Computed values

formula & space group & theory & remark & bulk modulus [GPa] & measured \\
\hline
CsCo2P2 & I4/mmm & GAM & - & 52 & - \\
CdHg6Se7 & R3m & PET-MAD-S 1.6 (machine-learned potential) & - & 46 & - \\
Ba2SH2 & P-3m1 & PET-OMAD-S (machine-learned potential) & - & 36 & - \\
CaLa2SnO6 & R3 & MACE-MPA-0 (machine-learned potential) & - & 98 & - \\
CaMgTi4O8 & Amm2 & HSE & - & 201 & - \\
K2Bi2O5 & P1 & MACE-MPA-0 (machine-learned potential) & - & 24 & - \\
WPt2Cu & Pmmm & PET-MAD-S 1.6 (machine-learned potential) & - & 226 & - \\
KLi2PS4 & I-42m & HSE & - & 30 & - \\
disilver carbonate (Ag2CO3) & P21/m & GGA-PBEsol & - & 66 & - \\
ordered Cd0.4Hg0.6Te & R3m & Stillinger-Weber (force field) & - & 42 & - \\
CdMgPt2Al & I-4m2 & GGA-PBEsol & - & 112 & - \\
NbCo2Pt & Fm-3m & HSE & doubtful: the cell is unstable against strain in DFT & 209 & - \\
fluorite cadmium difluoride & Fm-3m & r²SCAN & - & 114 & bulk modulus = 106 GPa \\
BaSrGe & F-43m & DFT-LDA & - & 27 & - \\
CaLaAgCu & F-43m & r²SCAN & - & 52 & - \\
La2ZnSi & Fm-3m & MACE-MPA-0 (machine-learned potential) & - & 53 & - \\
Y2AsTe & R3m & GGA-PBEsol & - & 74 & - \\
Zn4Se3Te & Cm & PET-MAD-S 1.6 (machine-learned potential) & - & 56 & - \\
Ga2Al5P7 & R3m & GGA-PBEsol & - & 86 & - \\
aluminium arsenide (AlAs) & P42/mnm & PET-OMAD-S (machine-learned potential) & - & 62 & AlAs (zincblende, F-43m): bulk modulus = 74.4 GPa \\
Pb4MgS5 & R-3m & GGA-PBEsol & - & 63 & - \\
Mg2Zr2Ag & I4/mmm & GGA-PBEsol & - & 72 & - \\
CsRbBr4 & C2/m & GGA-PBEsol & - & 10 & - \\
cadmium metatantalate (CdTa2O6) & C2/m & GGA-PBEsol & - & 116 & - \\
Cs2SnH6 & P-3m1 & GGA-PBEsol & - & 17 & - \\
Ta5TiCN5 & P3m1 & SevenNet-0 (machine-learned potential) & - & 305 & - \\
Pt4Zn6LiAu & I4/mmm & GGA-PBEsol & - & 152 & - \\
Ga3Al3P2Bi4 & P3m1 & PET-MAD-S 1.6 (machine-learned potential) & - & 50 & - \\
Y6Al2C & Fm-3m & r²SCAN & - & 61 & - \\
Hf3Pd2Zn & P4mm & GGA-PBEsol & - & 147 & - \\
Ruddlesden-Popper Rb3Cd2Cl7 & - & HISS+SOC & - & 25 & - \\
Pd3PtAs8 & R-3 & GGA-PBEsol & - & 135 & - \\